Q: What does optB88-vdW give for a (001)-oriented surface of Na3Ca2TaO6 (space group Fddd) (14.6 Å thick film)?
A: The electron affinity is 1.26 eV.

Q: What does r2SCAN give for a (11-20)-oriented surface of In5NP3As (space group R3m) (8.1 Å thick film)?
A: The electron affinity is 4.36 eV.

Task: estimate the HSE06 result for a (001) thin film of Ca2CdO3 (t_film ≈ 10 Å, surface ∥ parent {110}_cubic, outermost Ca → Mg).
Answer: electron affinity 3.01 eV

Q: What does r2SCAN+rVV10 give for a 2D sheet of BiSb3Se4Te2 (space group Cm) (1 monolayer)?
A: The electron affinity is 4.66 eV.

Task: estimate the HSE06 result for a (100)-oriented surface of PtSnS (space group Pca21) (15.3 Å thick film).
Answer: electron affinity 4.49 eV

Q: What does BEEF-vdW give for a (100)-oriented surface of Rb2ZnAsH (space group P21/m) (13.4 Å thick film)?
A: The electron affinity is 1.70 eV.

Task: estimate the r2SCAN result for a (010)-oriented surface of BaLaNO (space group Pca21) (8.6 Å thick film).
Answer: electron affinity 0.78 eV

Q: What does optB88-vdW give for a 2D sheet of Hf3Zr2SSe9 (space group Cm) (1 monolayer)?
A: The electron affinity is 5.32 eV.

Task: estimate the HSE06 result for a (010)-oriented surface of MgHgZnTe3 (space group Cm) (6.7 Å thick film).
Answer: electron affinity 3.39 eV

Q: What does TASK give for a (11-20)-oriented surface of PdZnF6 (space group R-3) (12.5 Å thick film)?
A: The electron affinity is 7.86 eV.

Task: estimate the r2SCAN result for a (11-20)-oriented surface of K3LaBr6 (space group R-3) (12.4 Å thick film).
Answer: electron affinity 2.90 eV

Q: What does MS-B86bl give for a sheet of Cu2SnCl6?
A: The electron affinity is 4.82 eV.